Computed values

According to r2SCAN meta-GGA, Sc4Ru3Ge [R-3m] has a formation enthalpy of -0.7 eV/atom.
According to r2SCAN meta-GGA, Sc3RuGa3Ge2 [P-62m] has a nearest-neighbour bond length d(Ru–Ga) of 2.58 Å, a nearest-neighbour bond length d(Ga–Ge) of 2.60 Å and a nearest-neighbour bond length d(Sc–Ru) of 2.77 Å.